DFT results

cubic perovskite strontium hafnium sulfide was studied in HSE06 hybrid DFT, where its calculated smallest direct gap equals 2.032 eV. B2 MgLa (No. 221) (biaxially strained by -1% in the (001) plane) was studied in PBE+D3(BJ), where its density of states within about 0.2 eV of the Fermi level equals 0.994 states/eV per atom, its mean Fermi velocity equals 3.813 10⁵ m/s, its energy relative to the unstrained cell equals 0.863 meV/atom and its mean in-plane stress, positive in tension equals -0.465 GPa.